DFT results

We ran PBEsol ΔSCF on r2SCAN+rVV10 geometries on an O atom (bonded to 3 Ir of the surface) of reacted N2O (split into N2 (on Ir) and O (on Ir)) on Ir(111)-(2×2) with 0.25 ML of O in fcc sites (adsorbed at an areal density of 0.98/nm²) (remark: not checked against measurements; other products may be lower) and found that its chemical shift of the oxygen 1s binding energy relative to oxygen bonded to nitrogen in N₂O vapour, corrected by adding the work function of the adsorbate-free surface is -5.89 eV.
We ran hybrid DFT (HSE06) on amorphous gallium zinc oxide (1:5 Ga:Zn) with one O replaced by N (Fermi level at the conduction band edge, reference states ½N₂ and ½O₂, oxygen site with original nearest neighbors Ga (1.84 Å) and Zn (1.96, 2.06, 2.15 Å)) (remark: a learned potential made the glass; not checked against measurements, and a related check on crystals missed; a single hole may be bound too weakly; one site in one model) and found that its defect formation energy E^f[X^q] for q = 0 is 4.71 eV.
When gaseous PtMe (name: methylplatinum) is calculated with B2GP-PLYP-D3(BJ)//ωB97X-D3(BJ) (remark: not checked against measurements), the VIE is 8.97 eV.
When the reaction MoOCl4 → MoOCl3* + Cl* at a full inhibitor layer of bis(dimethylamino)dimethylsilane (bound by SiMe2(NMe2)2 → SiC4H12N* + C2H6N*; 1.1 per nm²) on clean TiN(100) surface (1.78 nm² of surface per supercell) is calculated with optB88-vdW//r2SCAN+rVV10 (remark: not checked against measurements), the E_TS relative to the separated reactants is -4.19 eV, the activation energy from the adsorbed state is 0.81 eV, the change in transition-state energy due to the inhibitor (inhibited − uninhibited, most favorable site on each) is 0.57 eV and the reaction energy from the separated reactants to the adsorbed products is -4.20 eV.